First-principles data

Q: What does r2SCAN give for Fe3GaGe2 (P6/mmm)?
A: The bulk modulus is 127 GPa.